LDA run on (001)-oriented monoclinic hafnium oxide surface (No. 14), t_film = 13.2 Å (remark: doubtful: it includes the strain energy of another functional's geometry) finished: γ_surf = 2.0 J/m^2
PBEsol run on Sn2Ge6S3Se5, sheet finished: IP = 4.8 eV
PBEsol run on Zn4MgSe3Te2 (No. 8) finished: ΔH_f = -0.6 eV/atom
HSE06 run on NaBH4 (P42/nmc), (001) surface, 14.5 Å film finished: electron affinity (EA) = 0.8 eV
LDA run on CsTlBr3 (Pm-3m) finished: DOS within ~0.4 eV of E_F = 0.184 states/eV per atom
PBE+D3(BJ) run on (110)-oriented zinc blende SnGe surface, 10.8 Å thick hydrogen-passivated film finished: IP = 4.4 eV
LDA run on Sb3GaSe2S2Te2, freestanding sheet (remark: doubtful: it includes the strain energy of another functional's geometry) finished: ΔE_mix vs. isostructural 2D Sb3GaSe4Te2 and 2D Sb3GaS4Te2 = 11.71 meV atom⁻¹
SCAN run on MoTaS2Se2 (No. 156) finished: DOS within ~0.4 eV of E_F = 0.342 states/eV per atom
PBE run on (100)-oriented zirconium titanate surface (No. 31), t_film = 7.9 Å finished: electron affinity (EA) = 3.5 eV
PET-MAD-S 1.6 (machine-learned potential) run on Mo3AlC2 (P63/mmc) finished: isotropic shear modulus μ (Hill approximation) = 91.13 GPa, Young's modulus E in the Hill approximation = 238.4 GPa, elastic stiffness c11 = 291.8 GPa, elastic stiffness c12 = 126.2 GPa, elastic stiffness c13 = 177.0 GPa, elastic stiffness c33 = 350.1 GPa
PET-OMat-S (machine-learned potential) run on RuCo3Ni2 (P3m1), (11-20) surface, 3.8 Å film finished: γ_surf = 2.5 J/m^2
HSE06@PBE run on zircon-type BTaO4 finished: calculated direct band gap = 5.675 eV
PBEsol run on Cu2NiCo2 (No. 156), substitutional lithium impurity at the copper site (site 4 of 4), 25% Li doping (remark: doubtful) finished: DOS within ~0.4 eV of E_F = 0.843 states/eV per atom, DOS spin polarization near E_F = -54.70 %, M_tot per cell = 7.626 μB
PBEsol run on (110)-oriented AlCu2Au surface (No. 47), t_film = 4.4 Å finished: vacuum work function = 4.8 eV
PBE run on Pb6S3SeTe2 (P2/m), (110) surface, 11.5 Å film finished: IP = 4.7 eV
PBE+D3(BJ) run on Hf3SSe5 (No. 156) finished: lattice parameter a = 3.703 Å, length of lattice vector c = 18.07 Å
r²SCAN run on PbSnZr2Ba4O12 (No. 139) (remark: doubtful: it includes the strain energy of another functional's geometry) finished: excess enthalpy over a mechanical mixture of P4/mmm Ba2ZrSnO6 and P4/mmm Ba2ZrPbO6 = -2.636 meV atom⁻¹
PBEsol run on (110)-oriented chalcopyrite silver gallium sulfide surface (No. 122), t_film = 6.0 Å finished: γ_surf = 0.4 J/m^2
PET-OMAD-S (machine-learned potential) run on (11-20)-oriented Si3Ge2Sn surface (No. 156), 8.0 Å thick hydrogen-passivated film finished: surface energy referenced to the bulk and molecular H2 = 0.156 J/m^2
LDA run on WNbSe4 (No. 12), freestanding sheet, 2 ML finished: vacuum work function = 5.7 eV
PBE run on HfZrN2 (P-6m2), (11-20) surface, 4.7 Å film finished: vacuum work function = 3.7 eV
LDA run on Ti2GeO6 (No. 5) (remark: doubtful) finished: harmonic mean of the directional hole effective masses = 2.681 m_e
LDA run on Al5Cu2Ni2Pt (No. 156) finished: lattice parameter a = 3.973 Å, length of lattice vector c = 10.05 Å
PBEsol run on (100)-oriented t-zirconia surface, t_film = 7.2 Å finished: mean nearest-neighbour distance = 2.001 Å, geometric slab thickness excluding atomic radii = 5.660 Å, shortest interatomic distance = 1.983 Å